{"compound": "KYCuO₃", "space_group": "Imm2, no. 44", "system": "in the KScCuO₃ lattice", "method": "DFT-PBEsol", "N(E) within ~0.2 eV of EF [states/eV per atom]": 0.138}
{"compound": "InGaPSb", "space_group": "R3m", "method": "PBE+D3(BJ)", "N(E) within ~0.2 eV of EF [states/eV per atom]": 0.155, "Fermi-surface average of vF [10⁵ m/s]": 3.750}
{"compound": "NiAl₂", "space_group": "Fm3̄m, no. 225", "method": "LDA (VWN)", "N(E) within ~0.2 eV of EF [states/eV per atom]": 0.429, "Fermi-surface average of vF [10⁵ m/s]": 8.982}
{"compound": "WVN₂", "space_group": "Pmm2, no. 25", "method": "DFT (r2SCAN)", "N(E) within ~0.2 eV of EF [states/eV per atom]": 0.465, "Fermi-surface average of vF [10⁵ m/s]": 3.953}
{"compound": "Ta₃NbC₄", "space_group": "C2/m, no. 12", "system": "+3% isotropic strain within the (001) plane", "method": "revTPSS", "N(E) within ~0.2 eV of EF [states/eV per atom]": 0.351}
{"compound": "NaCl-type ScBi", "system": "+1% uniaxial deformation along [111], cell otherwise fixed", "method": "DFT-PBE", "N(E) within ~0.2 eV of EF [states/eV per atom]": 0.196, "Fermi-surface average of vF [10⁵ m/s]": 6.369, "E_strained − E_unstrained [meV per atom]": 0.786, "σ (uniaxial, tension positive) [GPa]": 0.879}
{"compound": "Rh₂CdSn", "space_group": "Fm3̄m, no. 225", "system": "at p = 5 GPa", "method": "vdW-DF2", "N(E) within ~0.2 eV of EF [states/eV per atom]": 0.685, "Fermi-surface average of vF [10⁵ m/s]": 3.648}
{"compound": "WHfS₃Se", "space_group": "P3m1, no. 156", "method": "DFT (r2SCAN)", "N(E) within ~0.2 eV of EF [states/eV per atom]": 0.241}
{"compound": "Fe", "space_group": "Fm3̄m, no. 225", "method": "DFT-PBE", "N(E) within ~0.2 eV of EF [states/eV per atom]": 1.657, "Fermi-surface average of vF [10⁵ m/s]": 3.692}
{"compound": "MoRuSi", "space_group": "F4̄3m, no. 216", "system": "in the MoCoSi lattice", "method": "DFT (LDA)", "N(E) within ~0.2 eV of EF [states/eV per atom]": 0.159, "Fermi-surface average of vF [10⁵ m/s]": 4.703}
{"compound": "PdNiIn₂Sn₄", "space_group": "P3̄m1, no. 164", "method": "DFT-PBE", "N(E) within ~0.2 eV of EF [states/eV per atom]": 0.435}
{"compound": "Sr₂ZrRuO₆", "space_group": "I4/m, no. 87", "method": "DFT-PBEsol", "N(E) within ~0.2 eV of EF [states/eV per atom]": 0.268, "spin polarization around the Fermi energy [%]": -93.96, "maximum local spin moment [Bohr magnetons]": 1.389}
{"compound": "InGaSe2", "space_group": "P4/mmm", "system": "+3% biaxial strain in the (001) plane", "method": "DFT-PBEsol", "N(E) within ~0.2 eV of EF [states/eV per atom]": 0.401, "average in-plane stress (σxx + σyy)/2 (tensile > 0) [GPa]": 2.512}
{"compound": "LaBiTi₂O₆", "space_group": "P4/mmm, no. 123", "method": "DFT (r2SCAN)", "N(E) within ~0.2 eV of EF [states/eV per atom]": 0.608}
{"compound": "Li₃In", "space_group": "Fm3̄m, no. 225", "system": "-1.5% strain applied along the [110] axis", "method": "revPBE", "N(E) within ~0.2 eV of EF [states/eV per atom]": 0.397, "Fermi-surface average of vF [10⁵ m/s]": 8.487}
{"compound": "MgAg", "space_group": "Pm3̄m, no. 221", "method": "vdW-DF-cx", "N(E) within ~0.2 eV of EF [states/eV per atom]": 0.276, "Fermi-surface average of vF [10⁵ m/s]": 13.37}